crystal & method & remark & result \\
\hline
amorphous Si77B23 oxynitride with 48% N & r2SCAN+rVV10 & a learned potential made the glass & average BEC of B 1.97 e; average BEC of N -2.09 e; average BEC of O -1.78 e; average BEC of Si 3.22 e \\
glassy Ta₂O₅–Y₂O₃–SiO₂ (49.6 mol% Ta₂O₅, 18.5 mol% Y₂O₃, 31.9 mol% SiO₂) & r2SCAN+rVV10 & a learned potential made the glass & average BEC of O -2.20 e; average BEC of Si 3.73 e; average BEC of Ta 5.45 e; average BEC of Y 4.04 e \\
glassy Si₀.₆₈Ca₀.₂B₀.₁₂O₀.₅₄N₀.₈ & r2SCAN+rVV10 & a learned potential made the glass & average BEC of B 2.00 e; average BEC of Ca 2.44 e; average BEC of N -2.27 e; average BEC of O -1.95 e; average BEC of Si 3.15 e \\
glassy SnO₂-In₂O₃-Ga₂O₃ (molar ratio 78.8:15.2:6.1) & r2SCAN+rVV10 & a learned potential made the glass & average BEC of Ga 3.05 e; average BEC of In 3.39 e; average BEC of O -2.09 e; average BEC of Sn 4.09 e \\
amorphous Si87Mg13 oxynitride with 66% N & r2SCAN+rVV10 & a learned potential made the glass & average BEC of Mg 2.11 e; average BEC of N -2.29 e; average BEC of O -1.98 e; average BEC of Si 3.22 e \\
glassy ZrO₂–Sc₂O₃ (90.1 mol% ZrO₂, 9.9 mol% Sc₂O₃) & r2SCAN+rVV10 & a learned potential made the glass & average BEC of O -2.59 e; average BEC of Sc 3.90 e; average BEC of Zr 5.16 e \\
glassy Si₀.₅₄La₀.₄B₀.₀₆O₀.₉₈N₀.₅₃ & r2SCAN+rVV10 & a learned potential made the glass & average BEC of B 1.97 e; average BEC of La 4.02 e; average BEC of N -2.49 e; average BEC of O -2.16 e; average BEC of Si 3.16 e \\
glassy Si₀.₉₃Zr₀.₀₇O₁.₄₅N₀.₃₆ & r2SCAN+rVV10 & a learned potential made the glass; the cells have voids & average BEC of N -2.09 e; average BEC of O -1.76 e; average BEC of Si 3.25 e; average BEC of Zr 4.09 e \\
amorphous Sb21Si15Te64 & r2SCAN+rVV10 & a learned potential made the glass & average BEC of Sb 3.10 e; average BEC of Si 2.06 e; average BEC of Te -1.50 e \\
amorphous Al72Hf12Zr9Y7 oxide & r2SCAN+rVV10 & a learned potential made the glass & average BEC of Al 2.84 e; average BEC of Hf 4.64 e; average BEC of O -2.05 e; average BEC of Y 3.75 e; average BEC of Zr 4.62 e \\
amorphous Hf47Si31Zr22 oxide & r2SCAN+rVV10 & a learned potential made the glass & average BEC of Hf 4.82 e; average BEC of O -2.23 e; average BEC of Si 3.54 e; average BEC of Zr 4.89 e \\
amorphous Zn56Ge30W14 oxide & r2SCAN+rVV10 & a learned potential made the glass & average BEC of Ge 3.40 e; average BEC of O -1.89 e; average BEC of W 5.06 e; average BEC of Zn 2.24 e \\